PBE predicts that the (11-20) facet of rhombohedral Cd2STe (R3m) (6.7-Å-thick slab) has a surface energy of 0.23 J/m².

PBEsol predicts that the (11-20) surface of Co2PtNi2 (R3m) (6.4 Å film) has a surface energy of 2.43 J/m².

BLYP gives the (11-20) surface of TiS (P-6m2) (4.9 Å film) (remark: doubtful: it includes the strain energy of another functional's geometry) a surface energy of 1.00 J/m².

MACE-MPA-0 (machine-learned potential) gives the (10-10) facet of rhombohedral MgSe2Zn (R-3m) (4.4-Å-thick slab) a surface energy of 0.26 J/m².

r²SCAN gives the (110) facet of tetragonal O4SiTh (I4_1/amd) (10.1-Å-thick slab) a surface energy of 1.25 J/m².

PBEsol gives the (010) surface of Pt5NiSi3 (Amm2) (5.6 Å film) a surface energy of 1.87 J/m².

LDA predicts that the (110) facet of zinc-blende SeZn (F-43m) (12.0-Å-thick slab) (remark: doubtful: it includes the strain energy of another functional's geometry) has a surface energy of 0.52 J/m². Experimentally, the (110) surface of SeZn (F-43m) has a surface energy of 0.6 J/m² ((110) face, fracture energy, fracture experiments).

r²SCAN predicts that the (11-20) facet of hexagonal O3W (P6/mmm) (12.4-Å-thick slab) has a surface energy of 1.26 J/m².